Q: What does r2SCAN give for GeSi11 [P31m]?
A: The hole effective mass (harmonic mean over directions) is 0.252 mₑ.

Task: estimate the MS2 result for CaNaP [F-43m, cubic] (remark: doubtful).
Answer: hole effective mass (harmonic mean over directions) 3.234 mₑ

Q: What does PBEsol give for HfMnF6 [R-3, rhombohedral] (remark: doubtful)?
A: The hole effective mass (harmonic mean over directions) is 1.794 mₑ.

Q: What does MS-PBEl give for Cs2LiYI6 [Fm-3m] (remark: doubtful)?
A: The hole effective mass (harmonic mean over directions) is 1.100 mₑ.

Task: estimate the r2SCAN result for fergusonite LuNbO4 [C2/c] (-1% uniaxial strain along [010]).
Answer: hole effective mass (harmonic mean over directions) 1.850 mₑ, energy difference ΔE with respect to the unstrained lattice 0.811 meV atom⁻¹ and σ_uniaxial (tensile > 0) -2.202 GPa

Q: What does PBEsol give for ZnSr2H6 [P-3m1, trigonal]?
A: The hole effective mass (harmonic mean over directions) is 0.341 mₑ, the GH is 41.63 GPa, the E_VRH is 99.21 GPa, the c11 is 117.8 GPa and the c12 is 26.62 GPa.

Task: estimate the WC result for chalcopyrite-type CuPN2 (uniaxial strain ε = -0.8% along [001]) (remark: doubtful).
Answer: hole effective mass (harmonic mean over directions) 2.016 mₑ

Task: estimate the r2SCAN result for Sn2BaTe3 [P-3m1, trigonal] (ordering with P3m1 symmetry, 33% of pairs unlike).
Answer: hole effective mass (harmonic mean over directions) 0.206 mₑ and energy relative to the P-3m1 ordering with 33% unlike pairs -1.583 meV atom⁻¹

Q: What does v2-sregTM give for Cd2BaCs2S4 [C2/m, monoclinic] (remark: doubtful)?
A: The hole effective mass (harmonic mean over directions) is 1.109 mₑ.

Task: estimate the LDA+U result for Ba2Sc3GaO8 [P3] (remark: doubtful).
Answer: hole effective mass (harmonic mean over directions) 4.393 mₑ

Task: estimate the LAK result for Ge5Si2 [R3m, rhombohedral].
Answer: hole effective mass (harmonic mean over directions) 0.135 mₑ

Q: What does PBEsol give for AlGaPAs [P3m1, trigonal] (-1.5% biaxial strain parallel to (0001))?
A: The hole effective mass (harmonic mean over directions) is 0.202 mₑ, the energy difference ΔE with respect to the unstrained lattice is 5.945 meV atom⁻¹ and the mean in-plane stress σ∥ (positive = tensile) is -2.888 GPa.

Q: What does PBEsol give for Hf2GeSiO8 [I-4, tetragonal] ((001)-plane biaxial strain: +1.5%, cell clamped out of plane) (remark: doubtful)?
A: The hole effective mass (harmonic mean over directions) is 1.474 mₑ.

Q: What does LDA give for PbHgMg4Se4Te2 [Cm, monoclinic]?
A: The hole effective mass (harmonic mean over directions) is 0.887 mₑ.

Task: estimate the N12 result for Zn2LaBiO6 [R-3] (+1.8% shear strain between [11-20] and [1-100]) (remark: doubtful).
Answer: hole effective mass (harmonic mean over directions) 1.735 mₑ

Task: estimate the LDA result for PNS2Cl6 [Immm, orthorhombic].
Answer: hole effective mass (harmonic mean over directions) 1.837 mₑ